Calculations on InAu₅ (space group Cmmm, no. 65) with r2SCAN yield an imaginary part of the interband dielectric function at 3 eV of 7.3 and an imaginary part of the interband dielectric function at 5 eV of 4.8.

Calculations on NdNi9Si2 (space group I41/amd) with r2SCAN yield an imaginary part of the interband dielectric function at 3 eV of 10 and an imaginary part of the interband dielectric function at 5 eV of 6.2.

Calculations on Ga₄Pd₂Ba₃ (space group P6̄m2, no. 187) with r2SCAN yield an imaginary part of the interband dielectric function at 3 eV of 8.1 and an imaginary part of the interband dielectric function at 5 eV of 5.8.

Calculations on MgIn2Ga3 (space group C2/c) with r2SCAN yield an imaginary part of the interband dielectric function at 0.5 eV of 238, an imaginary part of the interband dielectric function at 0.75 eV of 123, an imaginary part of the interband dielectric function at 1 eV of 75, an imaginary part of the interband dielectric function at 1.25 eV of 50, an imaginary part of the interband dielectric function at 1.5 eV of 35 and an imaginary part of the interband dielectric function at 2 eV of 21.

With r2SCAN, we obtain for ZnNi₂Sc₃ (space group P4/mmm, no. 123) an imaginary part of the interband dielectric function at 3 eV of 11 and an imaginary part of the interband dielectric function at 5 eV of 9.6.

With r2SCAN, we obtain for Mo₅W (space group C2/m, no. 12) an imaginary part of the interband dielectric function at 0.5 eV of 17, an imaginary part of the interband dielectric function at 0.75 eV of 20, an imaginary part of the interband dielectric function at 1 eV of 20, an imaginary part of the interband dielectric function at 1.25 eV of 18, an imaginary part of the interband dielectric function at 1.5 eV of 21 and an imaginary part of the interband dielectric function at 2 eV of 30.

With r2SCAN, we obtain for SnHf₄S₈ (space group R3̄m, no. 166) an imaginary part of the interband dielectric function at 3 eV of 11 and an imaginary part of the interband dielectric function at 5 eV of 5.8.

With r2SCAN, we obtain for InPd₄Mg₂Y (space group R3̄m, no. 166) an imaginary part of the interband dielectric function at 0.5 eV of 47, an imaginary part of the interband dielectric function at 0.75 eV of 36, an imaginary part of the interband dielectric function at 1 eV of 27, an imaginary part of the interband dielectric function at 1.25 eV of 18, an imaginary part of the interband dielectric function at 1.5 eV of 20 and an imaginary part of the interband dielectric function at 2 eV of 12.

Calculations on Y₆TeSe₅ (space group C2/m, no. 12) with r²SCAN+rVV10 yield an imaginary part of the interband dielectric function at 3 eV of 1.7 and an imaginary part of the interband dielectric function at 5 eV of 6.9.

With r²SCAN+rVV10, we obtain for Bi₅GaBa₂ (space group I4mm, no. 107) an imaginary part of the interband dielectric function at 3 eV of 11 and an imaginary part of the interband dielectric function at 5 eV of 5.0.

With r2SCAN, we obtain for Ti₅C₄O (space group C2/m, no. 12) an imaginary part of the interband dielectric function at 3 eV of 15 and an imaginary part of the interband dielectric function at 5 eV of 10.

Calculations on VMoB2 (space group Pmc21) with r2SCAN yield an imaginary part of the interband dielectric function at 0.5 eV of 89, an imaginary part of the interband dielectric function at 0.75 eV of 46, an imaginary part of the interband dielectric function at 1 eV of 32, an imaginary part of the interband dielectric function at 1.25 eV of 26, an imaginary part of the interband dielectric function at 1.5 eV of 23 and an imaginary part of the interband dielectric function at 2 eV of 19.

With r2SCAN, we obtain for Ga₃CuZr₂ (space group P6₃/mmc, no. 194) an imaginary part of the interband dielectric function at 3 eV of 17 and an imaginary part of the interband dielectric function at 5 eV of 13.

Calculations on HoRuGe (space group Pnma) with r2SCAN yield an imaginary part of the interband dielectric function at 3 eV of 14 and an imaginary part of the interband dielectric function at 5 eV of 9.7.

Calculations on InPd₃P (space group P1, no. 1) with r2SCAN yield an imaginary part of the interband dielectric function at 3 eV of 12 and an imaginary part of the interband dielectric function at 5 eV of 7.1.

Calculations on KCrBrCl2 (space group P4/mmm) with r²SCAN+U+rVV10 yield an imaginary part of the interband dielectric function at 3 eV of 0.06 and an imaginary part of the interband dielectric function at 5 eV of 0.32.

Calculations on Ga₂Ni₆Zr₃ (space group Im3̄m, no. 229) with r2SCAN yield an imaginary part of the interband dielectric function at 3 eV of 12 and an imaginary part of the interband dielectric function at 5 eV of 7.7.

Calculations on Zn₂Ag₂Y (space group C2/m, no. 12) with r2SCAN yield an imaginary part of the interband dielectric function at 3 eV of 12 and an imaginary part of the interband dielectric function at 5 eV of 5.7.

Calculations on Ga₄Zn₃AgBa₂ (space group P4̄m2, no. 115) with r2SCAN yield an imaginary part of the interband dielectric function at 3 eV of 12 and an imaginary part of the interband dielectric function at 5 eV of 5.4.

With r2SCAN, we obtain for Ga₂CuSe₄ (space group I4̄2m, no. 121) an imaginary part of the interband dielectric function at 0.5 eV of 9.4, an imaginary part of the interband dielectric function at 0.75 eV of 4.5, an imaginary part of the interband dielectric function at 1 eV of 0.91, an imaginary part of the interband dielectric function at 1.25 eV of 0.97, an imaginary part of the interband dielectric function at 1.5 eV of 2.2 and an imaginary part of the interband dielectric function at 2 eV of 1.3.

Calculations on PtIrNbTi (space group Pmmm, no. 47) with r2SCAN yield an imaginary part of the interband dielectric function at 3 eV of 21 and an imaginary part of the interband dielectric function at 5 eV of 12.

With r2SCAN, we obtain for Hf₂MgSc₃ (space group P4/mmm, no. 123) an imaginary part of the interband dielectric function at 3 eV of 10 and an imaginary part of the interband dielectric function at 5 eV of 6.3.

With r2SCAN, we obtain for CoIrAl2 (space group P4/mmm) an imaginary part of the interband dielectric function at 0.5 eV of 31, an imaginary part of the interband dielectric function at 0.75 eV of 32, an imaginary part of the interband dielectric function at 1 eV of 26, an imaginary part of the interband dielectric function at 1.25 eV of 16, an imaginary part of the interband dielectric function at 1.5 eV of 16 and an imaginary part of the interband dielectric function at 2 eV of 19.

Calculations on WC-type vanadium mononitride (space group P6̄m2, no. 187) with r2SCAN yield an imaginary part of the interband dielectric function at 0.5 eV of 12, an imaginary part of the interband dielectric function at 0.75 eV of 10, an imaginary part of the interband dielectric function at 1 eV of 11, an imaginary part of the interband dielectric function at 1.25 eV of 12, an imaginary part of the interband dielectric function at 1.5 eV of 15 and an imaginary part of the interband dielectric function at 2 eV of 18.

With r2SCAN, we obtain for BiGa₄Mg₅ (space group P4/mmm, no. 123) an imaginary part of the interband dielectric function at 0.5 eV of 170, an imaginary part of the interband dielectric function at 0.75 eV of 71, an imaginary part of the interband dielectric function at 1 eV of 29, an imaginary part of the interband dielectric function at 1.25 eV of 14, an imaginary part of the interband dielectric function at 1.5 eV of 7.6 and an imaginary part of the interband dielectric function at 2 eV of 3.3.

Calculations on GaCu₂OsSc₄ (space group R3̄m, no. 166) with r2SCAN yield an imaginary part of the interband dielectric function at 0.5 eV of 91, an imaginary part of the interband dielectric function at 0.75 eV of 49, an imaginary part of the interband dielectric function at 1 eV of 24, an imaginary part of the interband dielectric function at 1.25 eV of 12, an imaginary part of the interband dielectric function at 1.5 eV of 8.9 and an imaginary part of the interband dielectric function at 2 eV of 11.

Calculations on ZnAg₄La₅ (space group P4/mmm, no. 123) with r2SCAN yield an imaginary part of the interband dielectric function at 3 eV of 7.2 and an imaginary part of the interband dielectric function at 5 eV of 5.3.

Calculations on ZnCoMo (space group I4mm, no. 107) with r2SCAN yield an imaginary part of the interband dielectric function at 3 eV of 23 and an imaginary part of the interband dielectric function at 5 eV of 11.

Calculations on Ir2HfGa (space group I4/mmm) with r2SCAN yield an imaginary part of the interband dielectric function at 0.5 eV of 1.6, an imaginary part of the interband dielectric function at 0.75 eV of 3.2, an imaginary part of the interband dielectric function at 1 eV of 5.1, an imaginary part of the interband dielectric function at 1.25 eV of 7.2, an imaginary part of the interband dielectric function at 1.5 eV of 10 and an imaginary part of the interband dielectric function at 2 eV of 13.

Calculations on La3Ir3O11 (space group Pn-3) with r2SCAN yield an imaginary part of the interband dielectric function at 3 eV of 2.0 and an imaginary part of the interband dielectric function at 5 eV of 2.9.

Calculations on Zn₆RhY₂ (space group P3̄m1, no. 164) with r2SCAN yield an imaginary part of the interband dielectric function at 3 eV of 12 and an imaginary part of the interband dielectric function at 5 eV of 6.2.

Calculations on ordered Ti₂In₀.₅Al₀.₅N (space group P6̄m2, no. 187) with r2SCAN yield an imaginary part of the interband dielectric function at 3 eV of 13 and an imaginary part of the interband dielectric function at 5 eV of 13.